- Ba2ZnH6 [P-3m1, #164]: revTPSS average electron effective mass 0.38 m_e
- Au2AgNiIn2 [C2, #5], ε_biax = +3% in the (010) plane: PET-OMat-S (machine-learned potential) energy difference ΔE with respect to the unstrained lattice 9.835 meV atom⁻¹, avg. in-plane stress (+ = tension) 2.543 GPa